First-principles data

At the PBEsol level, the Y2ScGa6 (10-10) surface (space group P6/mmm) (6.3 Å thick film) shows a work function of 4.30 eV.
At the PBEsol level, the CoNi4 (10-11) surface (space group R-3m) (8.5 Å thick film) shows a work function of 4.87 eV.
At the LDA level, the In6N3PAs2 (10-10) surface (space group P31m) (17.3 Å thick film) shows a work function of 4.66 eV.
At the HSE06 level, the (110) surface of Nb2Mo3 (space group P4/mmm) (6.7 Å film) shows a work function of 4.67 eV.
According to HSE06, a 2D form of NbSn2S6 has a work function of 5.73 eV.
At the TM level, the BaMg3 (110) surface (space group Fm-3m) (11.0 Å thick film) shows a work function of 2.45 eV.
At the PBEsol level, the Ti2CuAl3 (10-10) surface (space group P63/mmc) (13.3 Å thick film) shows a work function of 4.17 eV.
At the r2SCAN level, the (11-20) surface of CaPdZnGa (space group R3m) (6.5 Å film) shows a work function of 3.27 eV.
According to LDA, the NpAsTe (100) surface (space group P4/nmm) (10.1 Å thick film) has a work function of 4.25 eV.
At the BEEF-vdW level, the Hf3Co2NiSi3 (11-20) surface (space group P3m1) (7.9 Å thick film) shows a work function of 4.15 eV.
According to GAM, the (100) surface of ScTi2PtN (space group I4/mcm) (11.4 Å film) has a work function of 3.10 eV.
At the PBEsol level, the Nb8Ni (100) surface (space group I4/mmm) (4.8 Å thick film) shows a work function of 3.86 eV.
At the PBEsol level, a (110) surface slab of Pd8Cu (film thickness ~12 Å, {100}-oriented with respect to the parent cubic axes) shows a work function of 5.22 eV.
At the PBEsol level, the Ta6Ru5Rh (100) surface (space group C2/m) (6.2 Å thick film) shows a work function of 4.71 eV.
At the LDA level, the BaRh2In (10-10) surface (space group R-3m) (6.7 Å thick film) shows a work function of 3.13 eV.
At the r²SCAN+D3(BJ) level, the Rb3O4F (100) surface (space group I4/mmm) (10.1 Å thick film) shows a work function of 3.78 eV.
According to PBEsol, the (110) surface of W5As4 (space group I4/m) (6.8 Å film) has a work function of 4.19 eV.
According to r2SCAN, the BaPdZnAl (11-20) surface (space group R3m) (6.5 Å thick film) has a work function of 2.31 eV.
According to r2SCAN, the Nb5Cr4Fe (110) surface (space group P4/mmm) (4.3 Å thick film) has a work function of 4.39 eV.
At the HSE06 level, the Mn2Pt6Ni (001) surface (space group Fmmm) (11.6 Å thick film) (remark: not the ground state; doubtful) shows a work function of 5.02 eV.
At the r²SCAN+SOC level, the (010) facet of diniobium carbide (Nb2C) (space group Pnma) (6.1 Å thick film) shows a work function of 3.40 eV.
At the HSE06 level, the (10-10) surface of BaLa2Co (space group P-3m1) (10.5 Å film) shows a work function of 2.38 eV.
According to rev-vdW-DF2, a (11-20) film of LaTaSi3 (about 9 Å thick (on the ordered crystal's own axes), with Ga for the outermost Si) has a work function of 4.48 eV.
At the PBEsol level, the IrPdGe (100) surface (space group P4/nmm) (7.7 Å thick film) shows a work function of 4.98 eV.